DFT results

crystal & space group & case & method & remark & result \\
\hline
LaOS(311) & Cmce & - & r2SCAN & - & specific surface energy 0.69 J/m^2 \\
AuCsS3Sn & C2/m & - & r2SCAN+rVV10 & - & average volume per atom 30.2 Å^3/atom \\
Au3Ba3Ca2 & Cmcm & - & r2SCAN & - & ΔEf -0.63 eV per atom \\
Ir6MoO36Sc17 & P1 & - & r2SCAN & - & ΔEf -2.93 eV per atom \\
Mg2Ge2As3P & C2 & - & HSE06 & - & average volume per atom 24.0 Å^3/atom \\
BrNd3S8Si2 & C2/c & - & HSE06 & 4f moments left out & magnetic moment per atom 0.00 μB per atom \\
Fe2Zn5 & C2/m & - & r2SCAN & - & computed VBM–CBM gap 0.00 eV \\
O10Sn3Ti2 & Cmm2 & chromium replacing titanium & r2SCAN, against HSE06's band edges & - & donor CTL below the CB minimum 2.40 eV; acceptor level position above Ev 1.77 eV; depth of the defect's deepest level from the nearer band edge 1.77 eV \\
AlMn5 & P2/m & - & r2SCAN & - & largest atom-resolved magnetic moment 3.78 μ_B; saturation magnetic polarisation Js 0.00 T; abs(P(EF)) 0.00 %; FM stabilisation energy against the most favourable competing order -184 meV per magnetic atom \\
CuSn2 & Fm-3m & - & r2SCAN & - & calculated density 7.53 g cm⁻³; formation energy with respect to competing phases 92 meV/atom; E_coh per atom 3.38 eV per atom; density of states at the Fermi energy 0.36 per eV per atom \\
C4CuN4Pt & Cmcm & - & r2SCAN+rVV10 & - & ΔEf 0.33 eV per atom \\
Ca2Ga2Se5 & P-3m1 & - & r2SCAN+rVV10 & - & magnetic moment per atom 0.00 μB per atom \\
Sb2Te3 & C2/m & - & G0W0 from r2SCAN (with r2SCAN's spin-orbit coupling added) & - & computed G0W0+SOC direct band gap 0.50 eV; computed energy difference between the lowest direct and fundamental quasiparticle gaps (G₀W₀ including spin–orbit coupling) 0.08 eV \\
hexagonal FeInO3 & P63/mmc & - & r2SCAN+U & - & largest atom-resolved magnetic moment 3.84 μ_B; saturation magnetic polarisation Js 0.00 T; FM stabilisation energy against the most favourable competing order -190 meV per magnetic atom \\
Sr24CeHf5O36 & P-3 & (10-10) surface & r2SCAN & - & specific surface energy 1.02 J/m^2 \\
Ba3NSn & P4/mmm & - & r2SCAN & - & calculated density 5.32 g cm⁻³; formation energy with respect to competing phases 63 meV/atom; E_coh per atom 3.52 eV per atom; density of states at the Fermi energy 0.64 per eV per atom \\
Ge4NdNi6(0001) & P-6m2 & no spin & r2SCAN & - & specific surface energy 1.58 J/m^2 \\
Cs2MnF6 & Fm-3m & - & r2SCAN+U & - & shear modulus 7 GPa; Young's modulus (Y) 19 GPa \\
Pd3Si3Zr & Cmcm & - & r2SCAN & - & ΔEf -0.73 eV per atom \\
GdNb2O6 & P-1 & - & HSE06 & - & computed VBM–CBM gap 1.42 eV \\
FeMn5 & P-3m1 & - & r2SCAN & - & average volume per atom 13.6 Å^3/atom \\
Ag2ZnSiSe4 & I-4 & face: (0 0 1) & r2SCAN+rVV10 & - & E_surf of the energetically most favourable (001) termination 0.50 J/m^2; WF of the (001) termination with the lowest surface energy 5.83 eV \\
Fe12GaSi3(11-20) & R-3m & - & RPBE & - & energy of oxygen adsorption with the revised Perdew–Burke–Ernzerhof (RPBE) functional -0.64 eV; energy of carbon adsorption with the revised Perdew–Burke–Ernzerhof (RPBE) functional 1.21 eV; RPBE adsorption energy of C relative to that of O 1.85 eV \\
N8Zr7 & P-1 & - & r2SCAN & - & specific surface energy of the easiest face in its most favourable termination 1.42 J/m^2; work function Φ for the most stable facet and termination 2.30 eV \\
Cu3Ga8Pd & Pm-3m & - & r2SCAN & - & shear modulus 32 GPa; Young's modulus (Y) 86 GPa \\
K16Na16O48Te15Zr & P3 & - & HSE06 & - & computed electronic band gap Eg with SOC included 4.17 eV \\
double perovskite strontium nickel molybdate & I4/m & - & r2SCAN+U+rVV10 & or more & hole effective mass in the heaviest direction 50 mₑ \\
Cd5Se4S & P3m1 & - & r2SCAN & - & calculated density 5.37 g cm⁻³; formation energy with respect to competing phases 5 meV/atom; E_coh per atom 2.61 eV per atom \\
Ba8In6O17 & C2/m & - & G0W0 with spin-orbit coupling & - & computed VBM–CBM gap 2.06 eV \\
CrO56P16Zr7 & P-1 & - & PBE0 & - & computed minimum direct energy gap 3.17 eV; calculated density 2.97 g cm⁻³; formation energy with respect to competing phases 21 meV/atom \\
Cd3Mg2Se5 & I-4m2 & - & evGW0 & - & computed VBM–CBM gap 2.83 eV \\
Ga3PdSm2 & Cm & - & r2SCAN & - & bulk modulus B0 85 GPa \\